{"formula": "C diffusion along the Σ3 (111)[1-10] symmetric tilt grain boundary in fcc Ir", "xc": "r2SCAN meta-GGA", "remark": "this method missed its lab check", "energy of the segregated solute minus that at its most stable site in bulk Ir [eV]": 0.02}